Calculated properties

- Ti2MoPd3Ge3 (space group Amm2, No. 38): HSE03 volume 15 Å³/atom
- MgSc2In (space group P4/mmm, No. 123): DFT-LDA energy of formation -0.4 eV/atom
- KAlTe2 (space group C2/c, No. 15): hybrid DFT (HSE06) theoretical smallest direct gap 3.089 eV
- GeSiC (space group Cm): HISS+SOC theoretical band gap 0.0 eV
- MgZn5O6 (space group P-3m1, No. 164): DFT (PBEsol) bulk modulus 182 GPa
- AlIn3PAs3 (space group Cm, No. 8): DFT (PBEsol) energy of formation -0.1 eV/atom
- 1T-PdSe2, 2 GPa: PBEsol+DMFT largest lasting moment of a d shell in the paramagnet 0.035 μB, largest instantaneous moment of a d shell 0.946 μB, mass enhancement of the quasiparticles 1.032
- MgHgSe2 (space group I-42d), -2% uniaxial strain along [001]: PET-OMat-S (machine-learned potential) lowest optical phonon at the zone centre (negative if imaginary) 30.17 cm⁻¹
- Pt5In (space group P-62m, No. 189), biaxially strained by -1.6% in the (0001) plane: PET-OMat-S (machine-learned potential) (remark: without LO-TO splitting) top optical phonon 175 cm-1
- MgHg3S3Te (space group Pmn21): DFT (r2SCAN) lowest optical phonon at the zone centre (negative if imaginary) 18.34 cm⁻¹
- Mg5S4Te (space group I-4m2): DFT (PBEsol) theoretical smallest direct gap 1.889 eV
- TaGaAl2 (space group I4/mmm, No. 139): DFT (r2SCAN) resistivity from phonons at 300 K (in the basal plane) 19.79 μΩ cm, resistivity from phonons at 300 K (along c) 27.58 μΩ cm, electron-phonon coupling constant λ 0.121, electrons' mean free path at 300 K 32.78 nm